First-principles data

We ran DFT-r2SCAN on Lu3As2Te [P-3m1] and found that its electrical resistivity at 300 K is 19 μΩ-cm.